Calculated properties

[r2SCAN] cubic RbPuO₃ in Pm-3m: minimum Pu–O interatomic distance = 2.14 Å, minimum Rb–O interatomic distance = 3.03 Å
[r2SCAN+rVV10] Ba2N2Te in C2/c: N–N nearest-neighbor distance = 1.23 Å, minimum Ba–N interatomic distance = 2.70 Å, minimum Ba–Te interatomic distance = 3.42 Å
[r2SCAN+U] Li4Cr3Ti2V3O16 in P1: minimum Li–O interatomic distance = 1.77 Å, minimum V–O interatomic distance = 1.85 Å, minimum Ti–O interatomic distance = 1.90 Å, minimum Cr–O interatomic distance = 1.94 Å
[r2SCAN] rhombohedral Cr₂Ru₂N in R-3m: minimum Cr–N interatomic distance = 1.99 Å, minimum Cr–Ru interatomic distance = 2.59 Å